DFT results

DFT-PBEsol predicts that the orthorhombic Ni2AgSn (100) surface [Ama2] (6.6 Å thin film) has a surface energy per unit area of 1.13 J/m^2.
PET-MAD-S 1.6 (machine-learned potential) predicts that the (11-20) surface of Sc2SbTe [R-3m] (4.1 Å film) has a surface energy per unit area of 0.79 J/m^2.